{"compound": "transition state in the aqueous cleavage of the Ta-O bond of TaO(OH)2-OTaO(OH)2 (a cluster model of Ta2O5) by acid hydrolysis with H3O⁺", "system": "no further explicit waters, etchant at 1 mol/L, hydrolysis; at this point: Ta-O breaks", "method": "B3LYP-D4/C-PCM", "Ta-O bond distance (bond to the leaving group) [angstrom]": 3.010, "imag. freq. (abs. value) [cm-1]": 112}
{"compound": "the gas-phase protolysis TaF5 + HCOOH → Ta(HCOO)F4 + HF", "method": "ωB97X-D3(BJ)", "r_Ta–O (new bond in product 1) [angstrom]": 2.16, "Ta–O Mayer bond order in the first product (new bond)": 1.14, "q_Hirshfeld(Ta) in product 1 [e]": 0.94, "d(H–F) of the new bond in the second product [angstrom]": 0.93, "Mayer bond order of the second product's new hydrogen–fluorine bond": 0.97}